DFT results

When HgRb₂F₄ (No. 139) (pressure: 1.5 GPa) is calculated with AM05, the hole effective mass m_h* harmonically averaged over directions is 0.812 m₀.
We ran DFT-r2SCAN on InNaTe₂ (No. 140) and found that its hole effective mass m_h* harmonically averaged over directions is 0.522 m₀.
When LuLaF₆ (No. 10) is calculated with DFT-PBEsol (remark: doubtful), the hole effective mass m_h* harmonically averaged over directions is 2.075 m₀.
When alpha-AgSbS2 (C2/c) (-1.5% uniaxial strain along [001]) is calculated with DFT-PBE (remark: doubtful), the hole effective mass m_h* harmonically averaged over directions is 0.968 m₀.
We ran PW91 on a sheet of Mo4Se7S (-1% biaxial strain in its plane) and found that its hole effective mass m_h* harmonically averaged over directions is 0.690 m₀.
We ran DFT-PBEsol on HfSiO₄ (No. 65) (applied [010]–[100] shear of +3%) and found that its hole effective mass m_h* harmonically averaged over directions is 1.731 m₀, its strain energy E_s is 1.954 meV atom⁻¹ and its shear stress is 2.068 GPa.
We ran DFT-PBE on Sn₂LaKO₆ (No. 123) (+1.5% biaxial (001) strain at constant perpendicular cell length) (remark: doubtful) and found that its hole effective mass m_h* harmonically averaged over directions is 1.950 m₀ and its strain energy E_s is 5.706 meV atom⁻¹.
We ran vdW-DF2 on ordered GaTe₀.₂₅Se₀.₂₅S₀.₅ (No. 156) (remark: doubtful: the gap is so narrow that the bands may be inverted) and found that its hole effective mass m_h* harmonically averaged over directions is 0.247 m₀.
We ran PBE+D3(BJ) on ordered WSe₁.₅Te₀.₅ (No. 26) and found that its hole effective mass m_h* harmonically averaged over directions is 0.969 m₀ and its energy difference ΔE with respect to the Pmn21 ordered configuration is -1.025 meV atom⁻¹.
When α-GeSe (No. 62) (+1.5% [001] uniaxial strain) is calculated with r2SCAN+rVV10, the hole effective mass m_h* harmonically averaged over directions is 1.000 m₀, the strain energy E_s is 0.205 meV atom⁻¹ and the longitudinal stress in uniaxial tension (+) or compression (−) is 0.325 GPa.
When ordered MgSn₀.₅Ge₀.₅O₂ (No. 8) is calculated with rev-vdW-DF2, the hole effective mass m_h* harmonically averaged over directions is 0.674 m₀.
When B1 LiCl is calculated with GLLB-SC (remark: doubtful), the hole effective mass m_h* harmonically averaged over directions is 1.255 m₀.
We ran DFT-PBE on MgPbLi₂P₂O₈ (No. 147) (remark: doubtful) and found that its hole effective mass m_h* harmonically averaged over directions is 4.502 m₀.
When tetragonal TiBaO₃ (No. 99) (+1% [001] uniaxial strain) is calculated with vdW-DF-cx (remark: doubtful), the hole effective mass m_h* harmonically averaged over directions is 1.166 m₀.
When ZnMgNBr (No. 160) is calculated with DFT (LDA), the hole effective mass m_h* harmonically averaged over directions is 0.664 m₀.
We ran AM05 on YIn2BN4 (Cm) (at 6 GPa) (remark: doubtful) and found that its hole effective mass m_h* harmonically averaged over directions is 0.837 m₀.